ordered InP0.25As0.75 (space group Amm2) / GFN1-xTB (tight binding) / energy relative to the ordered Pmm2 structure: 0.382 meV/atom
Sn2GeSi (space group Pm), -3% uniaxial strain along [001] / PBE / strain energy: 8.588 meV/atom / σ (uniaxial, tension positive): -3.083 GPa